First-principles data

HSE run on an As dangling bond (backed by two Ga and one Al) with added H near the interface of Al2O3 on As-terminated GaAs(001), 1.0 Å into the GaAs from interface 2, the lower As-terminated (001) face of GaAs against Al2O3 (remark: one site in one model; a metastable level; a lower structure may be missing; a nearby site is lower; a lower state of another sort isn't counted; this method missed its lab check) finished: E(+2/+1) − EV, with EV of GaAs = 0.71 eV
HSE06 on r2SCAN geometries run on amorphous InGaZnO4 of low density (5.24 g/cm³), In atom (bonded to 6 O; to 5 O without the defect; 3.41 Å from the defect) at an O vacancy with one H 2.6 Å away (charge -1; as H on metal; the missing O was bonded to 2 In and 2 Zn; the metals nearest to the vacant site are In at 1.6 Å, In at 2.0 Å, Zn at 2.2 Å, Zn at 2.3 Å and Ga at 3.4 Å) (remark: such values missed their lab check, which had only other elements; a learned potential made the glass; metals trap two of the electrons, and in HSE06 such forms are almost never as stable as charge +1; the sign means little, as η is near 1) finished: ¹¹⁵In quadrupolar coupling constant C_Q = -260 MHz
B3LYP-D4/C-PCM run on intermediate (INT) along the aqueous-phase pathway for In–As bond breaking by the OH⁻ anion in the In(OH)2(H2O)-AsH2 cluster model of InAs, 6 further explicit waters, etchant at 1 mol/L, hydrolysis; at this point: with the bond broken and no new group other than water on the metal finished: distance between the central In and the leaving As = 4.428 Å
HSE run on wurtzite AlN, Li_Al–Li_Al complex, spin-1/2 center with charge -1 and roughly C1 symmetry (remark: the ground state is unsure) finished: total spin-up minus spin-down population of the Al atoms = 0.04 electrons, total spin-up minus spin-down population of the Li atoms = 0.05 electrons, total spin-up minus spin-down population of the N atoms = 0.91 electrons
harmonic transition-state theory on RPBE//rev-vdW-DF2 run on HCHO* dissociation to CH2* + O* on Cl/Mo(110) with 8.9 Cl atoms/nm², A = 1.12 nm² (remark: the layer rearranges into a higher form than its reference, and a lower one may exist; the reactant is unbound in this method, so this means little) finished: log10 kf(200 °C) in s⁻¹ = 7.0, log10 kf(300 °C) in s⁻¹ = 8.0, log10 kf(400 °C) in s⁻¹ = 8.8
B3LYP-D4/C-PCM run on the first transition state in the aqueous cleavage of the In-P bond of In(OH)2(H2O)-PH2 (a cluster model of InP) by OH⁻, 2 further explicit waters, etchant at 1 mol/L, hydrolysis; at this point: In-P breaks finished: distance between the central In and the leaving P = 3.505 Å, imag. freq. (abs. value) = 90 cm⁻¹
r²SCAN run on Ru substituting for Ni at the NiAl(110)/Ta-terminated WC-type TaN(0001) coincidence interface, one impurity atom per 1.51 nm², near-coincidence match of 13:20 surface cells, in-plane rotation 16.1°, misfit accommodated by straining TaN 1.5% and -0.6% (remark: this method missed its lab check; an idealized interface, with no sites tried inside the TaN; the host has moments that may be an artifact; the conductor would break within itself first) finished: Rice-Wang change in cleavage work per impurity atom (negative when embrittling), impurity left on the NiAl side of the cleaved interface = 0.21 eV, change in interfacial work of separation ΔW_sep per area, solute on the NiAl side after fracture = 0.02 J/m^2
r²SCAN run on alpha-GaN, Si_Ga–Va_Ga complex, charge 0, C1 symmetry, local vibrational mode: the 6th highest of 7, in a phonon gap (remark: its lab check passed, but had no case like this; the ground state's spin is unsure) finished: harmonic wavenumber ν̃ = 412 cm⁻¹, harmonic frequency with the defect's ²⁸Si replaced by ³⁰Si = 406 cm⁻¹
r2SCAN+rVV10 on r2SCAN geometries run on zirconium interstitial in hydrogenated silicon nitride glass (SiN:H), 20 at.% hydrogen, defect charge +3, EF at mid-gap, mean over cells (lowest-energy site in each) (remark: not checked against measurements; the glass is a bond-switching model) finished: E_sol (ref. bulk Zr) = 2.04 eV, E_sol vs. isolated Zr atom = -3.92 eV
HSE06-D3(BJ)//r2SCAN+rVV10 with a ωB97M-V cluster correction run on F-terminated Si0.5Ge0.5(100)-(2×1) surface with one F per dimer atom, etch step (*Ge)(*Si)(*SiF)GeF + F(g) → (*Ge)(*Si)GeF2 + *SiF• (F• breaking the Ge-Si dimer bond, from the Ge side), at a site where one Ge atom starts bonded to F at 1.74, Si at 2.40, Si at 2.47, Ge at 2.44 Å, 1.22 nm² cell (remark: not checked against measurements; one random arrangement of the alloy) finished: E(product) − E(separated reactants) = -3.11 eV
optB88-vdW//rev-vdW-DF2 run on CH2CHNH2(ads) → CHCHNH2(ads) + H(ads) on CoSi2(110) with mixed Co/Si termination (remark: not checked against measurements) finished: reaction energy relative to isolated adsorbed species, without coadsorbate interactions = 0.19 eV
PBE0-D3(BJ)//ωB97X-D3(BJ) run on gas-phase dissociative ionization e⁻ + NbHEt4 → NbHEt3 + C2H5⁺ + 2 e⁻ (remark: not checked against measurements) finished: thermochemical threshold Eth(0 K) = 10.01 eV
HSE run on ordered Hf0.5Zr0.5O2 (space group Pc, monoclinic), La_Zr–W_Hf complex, polar orthorhombic phase, Hf and Zr in alternate (001) planes, charge -1, spin 1, about C1 symmetry, nucleus: O with 1 W at 2.06 Å, 1 Hf at 2.15 Å and 1 Zr at 2.17 Å, 2.06 Å from the atom with the most spin finished: integrated p spin density inside the atomic PAW sphere = 0.015 electrons
RPBE run on Si dangling bond with two Ge back bonds and one O back bond near the interface between a HfO2/SiO2 stack and Si0.75Ge0.25(001) strained to the Si lattice constant, 0.4 Å into the Si0.75Ge0.25 from interface 4, the lower (001) face of Si0.75Ge0.25 against SiO2, total charge 0, reaction: Si• + HF → Si-F + H (remark: one path at one site in one model; the released atom ends up bonded, not free; an end point may not be fully relaxed; the path dips below its start; not checked against measurements) finished: ΔE_rxn = -1.03 eV
binary-encounter-Bethe (BEB) theory on G0W0 levels//ωB97X-D3(BJ) run on gaseous Ga(OEt)3, name: triethoxogallium (remark: not checked against measurements) finished: total EI cross section (100 eV) = 25.3 Å², total EI cross section (200 eV) = 20.8 Å², total EI cross section (500 eV) = 12.7 Å², total EI cross section (1000 eV) = 7.89 Å²
PBEsol ΔSCF on r2SCAN+rVV10 geometries run on pristine Cu(100), F atom (bonded to 2 Cu of the surface; F-surface Cu 2.05 to 2.10 Å; one of 2 alike) of reacted SF6 (split into F3S (with no bond to the surface) and 3 × F (on Cu)), 0.99 nm⁻² coverage (remark: its lab check passed, but had no case like this; other products may be lower) finished: EB(F 1s) (EF = 0, calibrated to one experimental line) = 683.64 eV
r²SCAN run on amorphous oxide of In and Ga in the atomic ratio 2:1, O atom (bonded to 4 In; 3.64 Å from the defect) at interstitial H (charge -1; as H on metal; nearest metals In at 1.9 Å, In at 2.0 Å, In at 2.3 Å, Ga at 3.2 Å and In at 3.3 Å) (remark: not checked against measurements; a learned potential made the glass; usually not the lowest form at this charge; without the cell's charged background, about 0.2 eV higher per unit of positive charge; with the core hole its sign may differ) finished: initial-state O 1s binding energy relative to the average for oxygen in the defect-free film = 0.09 eV, change in the atom's initial-state O 1s binding energy on introducing the defect = -0.04 eV
r2SCAN+rVV10 run on hydrogen interstitial (H_i) in the vicinity of the monolayer MoS2/a-Al2O3 interface, 0.4 Å into the monolayer MoS2 from interface 2, bonded to 1 O at charge +1, bonded to 1 Al at charge -1, Fermi level at the VBM of monolayer MoS2, against H2 molecules (remark: one site in one model; its depth differs with its charge; not checked against measurements) finished: ΔEf, charge state +1 = -1.62 eV
ωB97X-D3(BJ) run on pre-reactive complex for gas-phase ligand exchange between WO2Cl2 and AlH(CH3)2 to form WH(O)2Cl and Al(CH3)2Cl, singlet spin state finished: molar entropy at 298 K and 1 bar referenced to the isolated reactants = -174.2 J/(mol K), length of the additional W-Al bond between the two reactants = 2.83 Å, W-Al Mayer bond order (extra bond between the reactants) = 0.19, length of the additional O-Al bond between the two reactants = 1.82 Å, O-Al Mayer bond order (extra bond between the reactants) = 0.72, net Hirshfeld charge on the first reactant moiety = -0.13 e
HSE06 on r2SCAN geometries run on amorphous In-Zn oxide (In:Zn = 1:1), In atom (neighbours O at 2.12, 2.15, 2.16, 2.18 and 2.23 Å; nearest metal Zn at 3.01 Å; 4.53 Å from the defect) at an O vacancy holding one H (charge 0; as H on metal; the missing O was bonded to 1 In and 2 Zn; nearest metals Zn at 1.6 Å, In at 2.1 Å, Zn at 2.3 Å, In at 2.9 Å and Zn at 3.4 Å) (remark: a learned potential made the glass; this form is never the stable one in HSE06) finished: local s spin magnetization inside the PAW sphere = 0.003 electrons, p component of the local spin magnetization in the PAW sphere = 0.004 electrons, d contribution to the atomic spin moment inside the PAW sphere = 0.001 electrons
transition-state theory on PBEsol with r2SCAN+rVV10's prefactor run on a single Ir adatom on Au(111) under 1.5% of biaxial compression (remark: not checked against measurements; functionals disagree on its spin; the prefactor is assumed, and may be tenfold off) finished: rate constant kex(25 °C) per path for exchange with a surface atom = 0.046 s⁻¹, rate constant kex(100 °C) per path for exchange with a surface atom = 25 s⁻¹, rate constant kex(250 °C) per path for exchange with a surface atom = 34000 s⁻¹, rate constant kex(400 °C) per path for exchange with a surface atom = 1.9e+06 s⁻¹
RPBE on r2SCAN+rVV10 geometries run on (001)-oriented polar orthorhombic Hf0.5Zr0.5O2 (space group Pca2_1) between short-circuited (110)-oriented tungsten electrodes, 8 cation planes thick, ordered alloy, bcc W strained to fit the film, abrupt single-domain model, polarization counted from cubic fluorite, with Mg in place of all the outermost cations and 1 O removed for each outermost cation at its top interface, at the bottom electrode (remark: the same calculation in r2SCAN+rVV10 missed its lab check; includes any change in the interface's bonding) finished: change in the interfacial barrier EC − EF on ferroelectric switching (P away from minus toward the electrode) = -0.30 eV
r²SCAN run on additional cobalt atom in the amorphous Y2Si2O7 matrix, net charge 0, mean of the cells (remark: not checked against measurements; a learned potential made the glass) finished: migration energy barrier to a distance of 10 Å, referenced to the lowest site = 1.76 eV
PBEsol on rescaled r2SCAN geometries run on NiSi (space group Pnma), Pt-N pair (Pt on Ni's site and N off-centre on a vacant Ni site), MnP type structure, 96-site supercell, 3.45 Å apart, on lattice sites 3.34 Å apart, sharing 1 host neighbour, N beside 3 Si and 1 Ni (remark: not checked against measurements; may include binding to the vacancy beside N) finished: E_bind (> 0 attractive, < 0 repulsive) = 0.117 eV